When MoO2Cl2 adsorbed on a full inhibitor layer of trichloro(propyl)silane (bound by Si(nPr)Cl3 → SiC3H7* + 3 Cl*; 2.0 per nm²), less one molecule per cell, on bare molybdenum(110) (in-plane cell area 1.54 nm²) is calculated with r2SCAN+rVV10 (remark: not checked against measurements; the inhibitors move aside, over an unknown barrier; the reference layer relaxed to a lower form), the adsorption energy of the intact molecule, negative when bound is -4.25 eV.

We ran ωB97M-V//ωB97X-D3(BJ) on the gas-phase dissociative electron attachment e⁻ + GaMe2(O2CH) → GaMe2⁻ + O2CH (remark: not checked against measurements) and found that its E_th (thermochemical, 0 K) is 4.14 eV.

When a Si atom (in ClH2Si; bonded to 2 H and Cl, and to As of the surface) of reacted SiH2Cl2 (split into ClH2Si (on As) and Cl (on Ga)) on GaAs(110) (clean surface) (adsorbed at an areal density of 0.74/nm²) is calculated with r2SCAN+rVV10 (remark: other products may be lower), the shortest Si-H bond distance is 1.48 angstrom, the maximum bond distance r_max(Si–H) is 1.49 angstrom, the silicon–chlorine bond length is 2.08 angstrom, the d(Si–As_surf) is 2.33 angstrom and the vertical position with respect to the top non-H surface atom prior to adsorption is 1.4 angstrom.

We ran r2SCAN+rVV10 on an N atom (in C6H18N3Sn; bonded to 2 C and Sn, and to Al of the surface) of reacted Sn(NMe2)4 (split into C6H18N3Sn (on Al and Ru) and C2H6N (on Al and Ru)) on RuAl(110) (clean surface) (adsorbed at an areal density of 1.00/nm²) (remark: other products may be lower) and found that its nitrogen–carbon bond length is 1.47 angstrom, its nitrogen–tin bond length is 2.29 angstrom, its d(N–Al_surf) is 2.05 angstrom and its vertical position with respect to the top non-H surface atom prior to adsorption is 2.3 angstrom.

We ran r2SCAN-D4/SMD//B3LYP-D4 on the aqueous cleavage of the Sn-O bond of Sn(CH3)(OH)2-OSn(OH)2CH3 (a cluster model of a tin-oxo resist) by HF2⁻ with NH4⁺ (3 further explicit waters, etchant at 1 mol/L, its parts already together, a path on which the metal first binds the new group) (remark: this method missed its lab check; includes the metal's uptake of water; the metal may hold too few waters; forms with a further bridge, which can be much lower, were left out) and found that its Gibbs free energy at 25 °C of the 3rd intermediate (bond uncleaved, newly coordinated non-aqua ligand on the metal) minus that of the isolated reactants is -55.9 kJ mol⁻¹, its ΔG(isolated reactants → Sn–O cleavage TS4) at 25 °C is -32.1 kJ mol⁻¹ and its G(product complex) − G(separated reactants) at 25 °C is -45.1 kJ mol⁻¹.

When cyclo[CH(SiI3)CHCHCHCH] adsorbed on Si-terminated PtSi(011) (axes b < a < c) is calculated with rev-vdW-DF2 (remark: this method missed its lab check), the binding energy to the surface (negative if bound) is -2.34 eV and the E_f (vs. HI(g), SiH4(g), CH4(g), H2(g)) is 1.47 eV.

When MoO(OH)Cl on β-Mo2N(001) with both Mo and N atoms in the terminating layer is calculated with rev-vdW-DF2, the shortest Mo-Mo bond length at the adsorbate/surface interface is 2.57 angstrom, the closest Cl(ads)–Mo(surf) contact is 2.49 angstrom, the closest O(ads)–Mo(surf) contact is 2.02 angstrom, the Mo–Cl bond length in the adsorbate is 2.79 angstrom, the longest Mo-O bond length in the adsorbate is 2.06 angstrom and the O–H bond length in the adsorbate is 0.98 angstrom.

When CH2CNHC on Co/Si-terminated CoSi(100) is calculated with r2SCAN+rVV10//rev-vdW-DF2 (remark: the same calculation in rev-vdW-DF2 missed its lab check; the slab's lower magnetic state isn't used), the formation energy w.r.t. CH4(g) + NH3(g) + H2(g) is 4.65 eV.

We ran DFT-r2SCAN on a Si dangling bond (backed by three Si, a centre of the Pb family) near the interface of Si(110)/SiO2 interface (0.9 Å into the Si from interface 1, total charge 0, reaction: Si• + NH3 → Si-NH2 + H) (remark: one path at one site in one model; the released atom ends up bonded, not free; an end point may not be fully relaxed; the path dips below its start; not checked against measurements) and found that its initial-state energy relative to the isolated neutral dangling bond and gas-phase NH3 is 0.17 eV.

We ran DFT-r2SCAN on incorporated water (one molecule, as H2O or two hydroxyls) in low-density InGaZnO4 glass (ρ = 5.53 g·cm⁻³) (charge 0, as two hydroxyls, with O bonded to Zn at 1.92 Å, In at 2.13 Å, and O bonded to Zn at 1.89 Å, Zn at 1.93 Å) (remark: a learned potential made the glass) and found that its highest harmonic LVM wavenumber of the defect in a rigid host is 3573 cm-1 and its average net Bader charge on that O is -1.27 e.

We ran ωB97M-V//ωB97X-D3(BJ) on the gas-phase dissociation Ir(acac)(chd)⁻ → Ir(acac)⁻ + chd (acac: acetylacetonato, chd: 1,3-cyclohexadiene) (remark: not checked against measurements; a ground state's spin is unsure) and found that its dissociation energy D_0 is 3.58 eV.

We ran scalar-relativistic MP2 on the chromium–iron neutral-atom pair in isolation (lowest-energy electronic solution found, vs. two non-interacting atoms) (remark: not checked against measurements) and found that its pair interaction energy at an interatomic distance of 0.6 Å is 535.4 eV, its pair interaction energy at an interatomic distance of 0.7 Å is 283.1 eV, its pair interaction energy at an interatomic distance of 0.8 Å is 157.1 eV, its pair interaction energy at an interatomic distance of 0.9 Å is 87.98 eV, its pair interaction energy at an interatomic distance of 1.8 Å is 1.575 eV and its pair interaction energy at an interatomic distance of 2 Å is 0.308 eV.

We ran optB88-vdW//rev-vdW-DF2 on surface decomposition of SiHCl* to SiH* + Cl* on the Si termination of CoSi2(111) (remark: not checked against measurements) and found that its reaction energy relative to isolated adsorbed species, without coadsorbate interactions is 0.21 eV.

When tetragonal (P42/nmc) Hf0.5Zr0.5O2 doped with Al on 6.25% of the cation sites, with compensating vacancies on 1.56% and uncompensated vacancies on 1.56% of the O sites (zero pressure, one Hf15Zr15Al2O62 SQS) is calculated with r2SCAN+rVV10 (remark: not checked against measurements; the cell is held, and may deform if free), the orientationally averaged ε_∞ is 5.00.

When the reaction Ge-H* + SiH3Me → Ge-SiH2Me* + H2 (SiH3Me = methylsilane) on Si0.5Ge0.5(100)-(2×1), with one H on each dimer atom (1.22 nm² cell) is calculated with rev-vdW-DF2//r2SCAN+rVV10 (remark: not checked against measurements; one random arrangement of the alloy), the ΔE_r for forming the adsorbed products from the non-interacting reactants is -0.42 eV, the reaction energy to the fully separated products, referenced to the separated reactants is -0.38 eV and the product desorption energy is 0.04 eV.

When ion-pair production in the gas phase (e + BeBr2 → BeBr⁺ + Br⁻ + e) is calculated with CCSD(T)//ωB97X-D3(BJ) (remark: not checked against measurements), the E_th (thermochemical, 0 K) is 10.09 eV.